DFT results

HgS [Pm-3m], on the lattice of PbS; r2SCAN meta-GGA; mean density of states in a window of roughly ±0.2 eV centred on E_F 1.211 states/eV per atom; average Fermi velocity 3.490 10⁵ m/s
Hf2VSi2Ge [Cmmm]; r2SCAN+SOC; mean density of states in a window of roughly ±0.2 eV centred on E_F 0.592 states/eV per atom
CoPtV2Si4 [Pm]; r2SCAN meta-GGA (remark: doubtful: it relaxed to a cell whose proportions differ from the given one's by over 8%); mean density of states in a window of roughly ±0.2 eV centred on E_F 0.397 states/eV per atom; near-E_F spin polarization 18.95 %; maximum spin magnetic moment on a single atom 0.819 μ_B
hcp Fe; mBEEF; mean density of states in a window of roughly ±0.2 eV centred on E_F 1.135 states/eV per atom; average Fermi velocity 3.751 10⁵ m/s
Ta2RuPt [Cmmm], -1.6% uniaxial strain along [001]; r2SCAN-L; mean density of states in a window of roughly ±0.2 eV centred on E_F 0.548 states/eV per atom
Zr3Nb3Ir2 [Pmm2], +2.25% shear strain between [100] and [001]; DFT-LDA; mean density of states in a window of roughly ±0.2 eV centred on E_F 0.851 states/eV per atom
TiCoCu4 [F-43m], on the lattice of ZrCoCu4; GGA-PBEsol (remark: doubtful); mean density of states in a window of roughly ±0.2 eV centred on E_F 0.983 states/eV per atom; near-E_F spin polarization -30.74 %; maximum spin magnetic moment on a single atom 1.175 μ_B
Mg4TaAg5 [P4/mmm]; TM (remark: doubtful: it relaxed to a cell whose proportions differ from the given one's by over 8%); mean density of states in a window of roughly ±0.2 eV centred on E_F 0.392 states/eV per atom
Pu [Fddd]; LDA+SOC (remark: doubtful: it relaxed to a cell whose proportions differ from the given one's by over 8%); mean density of states in a window of roughly ±0.2 eV centred on E_F 1.835 states/eV per atom; average Fermi velocity 1.964 10⁵ m/s
AuSn4InSb4 [P2], at 3 GPa; r2SCAN meta-GGA (remark: doubtful: this method may have relaxed the cell to another structure than the given one); mean density of states in a window of roughly ±0.2 eV centred on E_F 0.420 states/eV per atom
D019 WIr3; HSE06 hybrid DFT; mean density of states in a window of roughly ±0.2 eV centred on E_F 0.444 states/eV per atom
Co2CrS4 [I-42m]; DFT-LDA; mean density of states in a window of roughly ±0.2 eV centred on E_F 1.199 states/eV per atom; near-E_F spin polarization 4.33 %; maximum spin magnetic moment on a single atom 0.135 μ_B
SrCaPt4Sb4 [P4mm]; WC; mean density of states in a window of roughly ±0.2 eV centred on E_F 0.497 states/eV per atom
Co4Ag3 [R-3m], -1.5% uniaxial strain along [11-20]; GGA-PBEsol; mean density of states in a window of roughly ±0.2 eV centred on E_F 0.627 states/eV per atom; near-E_F spin polarization -52.46 %; maximum spin magnetic moment on a single atom 1.738 μ_B; E_strained − E_unstrained 2.014 meV atom⁻¹; uniaxial stress σ (positive in tension) -3.264 GPa
A15 V3Au, -2% uniaxial strain along [110]; BLYP; mean density of states in a window of roughly ±0.2 eV centred on E_F 1.758 states/eV per atom
PtSeTe [P3m1]; DFT-LDA; mean density of states in a window of roughly ±0.2 eV centred on E_F 0.362 states/eV per atom; average Fermi velocity 5.294 10⁵ m/s
MnPd6In [P4/mmm]; GGA-PBEsol; mean density of states in a window of roughly ±0.2 eV centred on E_F 0.865 states/eV per atom; near-E_F spin polarization 1.28 %; maximum spin magnetic moment on a single atom 3.722 μ_B; magnetocrystalline anisotropy K per atom (K > 0 for an easy axis) 0.001 meV atom⁻¹; MCA energy density (+ easy axis, − easy plane) 0.014 MJ/m³; orbital magnetic moment μ_L of the most magnetic species 0.013 μ_B
PbGe3 [P-4m2], on the lattice of SnGe3; HSEsol; mean density of states in a window of roughly ±0.2 eV centred on E_F 0.027 states/eV per atom
Ti6Cd2P [P-62m]; GGA-PBEsol; mean density of states in a window of roughly ±0.2 eV centred on E_F 1.433 states/eV per atom
TaZn7 [Fm-3m], -1.5% uniaxial strain along [111]; HSE06 hybrid DFT; mean density of states in a window of roughly ±0.2 eV centred on E_F 0.175 states/eV per atom
PdTe5 [C2/m], -1% biaxial strain in the (001) plane; v2-sregTM; mean density of states in a window of roughly ±0.2 eV centred on E_F 0.171 states/eV per atom
Hf6CN2 [P-31m], -0.5% biaxial strain in the (10-10) plane; r2SCAN meta-GGA; mean density of states in a window of roughly ±0.2 eV centred on E_F 0.772 states/eV per atom; E_strained − E_unstrained 1.010 meV atom⁻¹; average in-plane stress (tensile positive) -2.062 GPa
Ru3Ir2Co2 [R-3m]; optB86b-vdW; mean density of states in a window of roughly ±0.2 eV centred on E_F 1.233 states/eV per atom; near-E_F spin polarization -13.40 %; maximum spin magnetic moment on a single atom 1.403 μ_B
BaNiPdP4 [I-4m2], -0.5% uniaxial strain along [100]; r2SCAN meta-GGA; mean density of states in a window of roughly ±0.2 eV centred on E_F 0.351 states/eV per atom; E_strained − E_unstrained -0.073 meV atom⁻¹; uniaxial stress σ (positive in tension) 0.108 GPa